Calculated properties

GeI2 on ZrS2 by r²SCAN+rVV10 with HSE06 band edges → conduction-band edge of the top layer above that of the bottom layer 1.39 eV
Amm2 BaTiO3(010) on I-42d CuAlS2(101) by r²SCAN+rVV10 with HSE06 band edges → valence-band edge of the film above that of the substrate -2.71 eV, conduction-band edge of the film above that of the substrate -2.33 eV
monolayer WSi2N4 on Fe(110) by r²SCAN+rVV10 → unrelaxed W_sep 0.443 J/m², vertical distance between the monolayer and the surface 3.18 angstrom, WF of the contact 4.80 eV, ΔE_vac on adding the sheet -1.01 eV
α-In2Se3 monolayer (octahedral In down)/Ir(110) by r²SCAN+rVV10 with HSE06 band edges (remark: the sheet didn't stay whole; this method failed a lab check: a barrier's change between two contacts, against spectra) → electron barrier height -0.0662 eV, hole barrier height 1.60 eV
HfN(100) on an Ag2SiO3(001) substrate by r²SCAN+rVV10 with HSE06 band edges (remark: this method failed a lab check: a barrier's change between two metals on one substrate) → electron barrier height 0.252 eV, hole barrier height 1.77 eV
Y3Ge4(001)/MnTe(0001) junction by r²SCAN+rVV10 → smallest cross-interface atomic separation 3.13 angstrom, dipole potential step across the interface -1.57 eV
NbP(101)/Ag3Sn(100) junction by r²SCAN+rVV10 → work of separation 2.03 J/m², smallest cross-interface atomic separation 2.45 angstrom, ΔΦ (film relative to the substrate) 0.0155 eV
NaTmS2(0001) grown on MgGeN2(100) by r²SCAN+rVV10 with HSE06 band edges (remark: 4f levels left out) → valence-band edge of the film above that of the substrate 1.54 eV, conduction-band edge of the film above that of the substrate 0.537 eV
AlGaAs2(001) [zincblende (100)] grown on NaCl(100) by r²SCAN+rVV10 with HSE06 band edges → valence-band edge of the film above that of the substrate 3.51 eV, conduction-band edge of the film above that of the substrate -1.43 eV
Ni2Ge(100)/Cu(110) junction by r²SCAN+rVV10 → work of separation 3.01 J/m², smallest cross-interface atomic separation 2.35 angstrom, ΔΦ (film relative to the substrate) 0.296 eV
ZnO(0001)B grown on WS2(0001), lattice match 2 by r²SCAN+rVV10 with HSE06 band edges → valence-band edge of the film above that of the substrate -0.204 eV, conduction-band edge of the film above that of the substrate 0.814 eV
LaCu2(10-10)/AgYTe2(100) junction, lattice match 4 by r²SCAN+rVV10 → smallest cross-interface atomic separation 2.53 angstrom, dipole potential step across the interface -1.13 eV